Calculated properties

At the r²SCAN level, orthorhombic ErHSi [Cmcm] shows a bulk modulus of 95 GPa.

At the r2SCAN+rVV10 level, rhombohedral AsOY2 [R-3m] shows a bulk modulus of 109 GPa.

According to r²SCAN, tetragonal P3Pd4Y2 [I-4m2] has a bulk modulus of 137 GPa.

According to r2SCAN+rVV10, TlTaSe3 [Pnma] has a bulk modulus of 36 GPa.